First-principles data

| Crystal | Case | Functional | Remark | Result |
|---|---|---|---|---|
| Si27C18O45H54 supercell representing low-k OSG (SiCOH) with 2 terminal methyls per 3 Si | reaction Si-O + HCl → Si-Cl + H-O of one molecule with one Si-O bond, at one 1.62 Å bond picked as typical, with the attacked Si bonded to 4 O, and the leaving O to 2 Si at an angle of 145° to the bond, with the molecule beside it, before it reacts | r2SCAN+rVV10 | the glass is a bond-switching model | distance of the departing oxygen atom from the attacked silicon atom 1.61 angstrom; distance between the attacked Si and the Cl of the molecule 4.02 angstrom; d(Cl_molecule–H_transferred) 1.30 angstrom; O(leaving)–H(transferred) distance 3.60 angstrom |
| fluorosilicate glass (SiOF) with 7% F (modelled as Si36F8O68) | reaction Si-O + H2 → Si-H + H-O of one molecule with one Si-O bond, at one 1.62 Å bond picked as typical, with the attacked Si bonded to 4 O, and the leaving O to 2 Si at an angle of 142° to the bond, in the product | r2SCAN+rVV10 | the glass is a bond-switching model | distance of the departing oxygen atom from the attacked silicon atom 3.23 angstrom; Si–H attack distance (target atom to the attacking atom of the molecule) 1.45 angstrom; distance between the attacking H of the molecule and the transferred H 3.17 angstrom; O(leaving)–H(transferred) distance 0.97 angstrom |
| BPSG oxide with atomic ratios B/Si = 3/14 and P/Si = 2/14 (simulation cell Si28B6P4O75) | reaction Si-O + NH3 → Si-NH2 + H-O of one molecule with one Si-O bond, at one 1.64 Å bond picked as typical, with the attacked Si bonded to 4 O, and the leaving O to 2 Si at an angle of 128° to the bond, with the molecule beside it, before it reacts | r2SCAN+rVV10 | the glass is a bond-switching model; other bonds change too | distance of the departing oxygen atom from the attacked silicon atom 1.64 angstrom; distance between the attacked Si and the N of the molecule 4.05 angstrom; d(N_molecule–H_transferred) 1.02 angstrom; O(leaving)–H(transferred) distance 3.40 angstrom |
| a-Si2N2O | reaction Si-O + HBr → Si-Br + H-O of one molecule with one Si-O bond, at one 1.63 Å bond picked for a low transition state and for a low product, with the attacked Si bonded to 3 O and 1 N, and the leaving O to 2 Si at an angle of 120° to the bond, at the transition state | r2SCAN+rVV10 | a learned potential made the glass; the attacked bond doesn't fully break | distance of the departing oxygen atom from the attacked silicon atom 1.73 angstrom; distance between the attacked Si and the Br of the molecule 3.13 angstrom; d(Br_molecule–H_transferred) 1.77 angstrom; O(leaving)–H(transferred) distance 1.10 angstrom |
| a-Si4O5N2 | reaction Si-O + H2O → Si-OH + H-O of one molecule with one Si-O bond, at one 1.61 Å bond picked as typical, with the attacked Si bonded to 3 O and 1 N, and the leaving O to 2 Si at an angle of 149° to the bond, with the molecule beside it, before it reacts | r2SCAN+rVV10 | a learned potential made the glass | distance of the departing oxygen atom from the attacked silicon atom 1.63 angstrom; distance between the attacked Si and the O of the molecule 3.20 angstrom; d(O_molecule–H_transferred) 0.97 angstrom; O(leaving)–H(transferred) distance 2.84 angstrom |
| a-SiO2 | reaction Si-O + H2 → Si-H + H-O of one molecule with one Si-O bond, at one 1.63 Å bond picked as typical, with the attacked Si bonded to 4 O, and the leaving O to 2 Si at an angle of 142° to the bond, with the molecule beside it, before it reacts | r2SCAN+rVV10 | a learned potential made the glass | distance of the departing oxygen atom from the attacked silicon atom 1.62 angstrom; Si–H attack distance (target atom to the attacking atom of the molecule) 3.62 angstrom; distance between the attacking H of the molecule and the transferred H 0.75 angstrom; O(leaving)–H(transferred) distance 2.77 angstrom |
| glassy phosphosilicate network of composition Si32P4O74 with 0.125 P atoms per Si | reaction Si-O + H2 → Si-H + H-O of one molecule with one Si-O bond, at one 1.63 Å bond picked for a low transition state, with the attacked Si bonded to 4 O, and the leaving O to 2 Si at an angle of 132° to the bond, with the molecule beside it, before it reacts | r2SCAN+rVV10 | the glass is a bond-switching model | distance of the departing oxygen atom from the attacked silicon atom 1.63 angstrom; Si–H attack distance (target atom to the attacking atom of the molecule) 3.39 angstrom; distance between the attacking H of the molecule and the transferred H 0.75 angstrom; O(leaving)–H(transferred) distance 3.20 angstrom |
| amorphous Zn2SiO4 | reaction Si-O + H2O → Si-OH + H-O of one molecule with one Si-O bond, at one 1.62 Å bond picked as typical, with the attacked Si bonded to 4 O, and the leaving O to 1 Si and 2 Zn at angles of 120° and 141° to the bond, at the transition state | r2SCAN+rVV10 | a learned potential made the glass; other bonds change too; the highest of 2 saddles; the attacked bond doesn't fully break | distance of the departing oxygen atom from the attacked silicon atom 1.66 angstrom; distance between the attacked Si and the O of the molecule 2.86 angstrom; d(O_molecule–H_transferred) 1.39 angstrom; O(leaving)–H(transferred) distance 1.10 angstrom |
| a-La2Si2O7 | reaction Si-O + H2O → Si-OH + H-O of one molecule with one Si-O bond, at one 1.59 Å bond picked as typical, with the attacked Si bonded to 4 O, and the leaving O to 1 Si and 2 La at angles of 95° and 119° to the bond, in the product | r2SCAN+rVV10 | a learned potential made the glass; other bonds change too; the attacked bond doesn't fully break | distance of the departing oxygen atom from the attacked silicon atom 1.70 angstrom; distance between the attacked Si and the O of the molecule 1.78 angstrom; d(O_molecule–H_transferred) 2.78 angstrom; O(leaving)–H(transferred) distance 0.99 angstrom |
| H-free a-SiO_xC_y with 9 at.% C (cell composition Si42C10O64) | reaction Si-O + HF → Si-F + H-O of one molecule with one Si-O bond, at one 1.6 Å bond picked as typical, with the attacked Si bonded to 3 O and 1 C, and the leaving O to 2 Si at an angle of 131° to the bond, in the product | r2SCAN+rVV10 | the glass is a bond-switching model; the attacked bond doesn't fully break | distance of the departing oxygen atom from the attacked silicon atom 1.76 angstrom; distance between the attacked Si and the F of the molecule 1.71 angstrom; d(F_molecule–H_transferred) 3.21 angstrom; O(leaving)–H(transferred) distance 0.98 angstrom |
| organosilicate glass (SiCOH) with one methyl group to each Si (modelled as Si22C22O33H66) | reaction Si-O + HF → Si-F + H-O of one molecule with one Si-O bond, at one 1.63 Å bond picked for a low transition state, with the attacked Si bonded to 3 O and 1 C, and the leaving O to 2 Si at an angle of 132° to the bond, with the molecule beside it, before it reacts | r2SCAN+rVV10 | the glass is a bond-switching model | distance of the departing oxygen atom from the attacked silicon atom 1.66 angstrom; distance between the attacked Si and the F of the molecule 3.44 angstrom; d(F_molecule–H_transferred) 0.96 angstrom; O(leaving)–H(transferred) distance 1.66 angstrom |
| BSG (Si30B8O72, B:Si = 4:15) | reaction Si-O + HF → Si-F + H-O of one molecule with one Si-O bond, at one 1.63 Å bond picked as typical, with the attacked Si bonded to 4 O, and the leaving O to 2 Si at an angle of 124° to the bond, with the molecule beside it, before it reacts | r2SCAN+rVV10 | the glass is a bond-switching model | distance of the departing oxygen atom from the attacked silicon atom 1.63 angstrom; distance between the attacked Si and the F of the molecule 5.05 angstrom; d(F_molecule–H_transferred) 0.95 angstrom; O(leaving)–H(transferred) distance 3.17 angstrom |
| Si36O75H6 model of amorphous SiO2 with a 1:6 OH-to-Si ratio | reaction Si-OH + HF → Si-F + H2O of one molecule with one Si-OH bond, at one 1.61 Å bond picked as typical, with the attacked Si bonded to 4 O, and the leaving O to 1 H and 1 Si at an angle of 127° to the bond, with the molecule beside it, before it reacts | r2SCAN+rVV10 | the glass is a bond-switching model | distance of the departing oxygen atom from the attacked silicon atom 1.64 angstrom; distance between the attacked Si and the F of the molecule 3.66 angstrom; d(F_molecule–H_transferred) 0.96 angstrom; O(leaving)–H(transferred) distance 1.63 angstrom |
| carbon-doped oxide (SiCOH) with one CH3 for every three Si (amorphous Si30C10O55H30 model) | reaction Si-O + H2 → Si-H + H-O of one molecule with one Si-O bond, at one 1.61 Å bond picked as typical, with the attacked Si bonded to 4 O, and the leaving O to 2 Si at an angle of 142° to the bond, with the molecule beside it, before it reacts | r2SCAN+rVV10 | the glass is a bond-switching model | distance of the departing oxygen atom from the attacked silicon atom 1.61 angstrom; Si–H attack distance (target atom to the attacking atom of the molecule) 6.74 angstrom; distance between the attacking H of the molecule and the transferred H 0.75 angstrom; O(leaving)–H(transferred) distance 6.53 angstrom |
| a-HfSiO4 | reaction Si-O + H2O → Si-OH + H-O of one molecule with one Si-O bond, at one 1.62 Å bond picked as typical, with the attacked Si bonded to 4 O, and the leaving O to 2 Si at an angle of 140° to the bond, in the product | r2SCAN+rVV10 | a learned potential made the glass; other bonds change too | distance of the departing oxygen atom from the attacked silicon atom 3.99 angstrom; distance between the attacked Si and the O of the molecule 1.66 angstrom; d(O_molecule–H_transferred) 1.61 angstrom; O(leaving)–H(transferred) distance 0.99 angstrom |
| Si40O40N18C10H14 model of amorphous SiOCN with 11 at.% hydrogen | reaction Si-O + H2 → Si-H + H-O of one molecule with one Si-O bond, at one 1.63 Å bond picked as typical, with the attacked Si bonded to 2 O, 1 N and 1 C, and the leaving O to 2 Si at an angle of 126° to the bond, with the molecule beside it, before it reacts | r2SCAN+rVV10 | the glass is a bond-switching model | distance of the departing oxygen atom from the attacked silicon atom 1.63 angstrom; Si–H attack distance (target atom to the attacking atom of the molecule) 4.03 angstrom; distance between the attacking H of the molecule and the transferred H 0.75 angstrom; O(leaving)–H(transferred) distance 3.43 angstrom |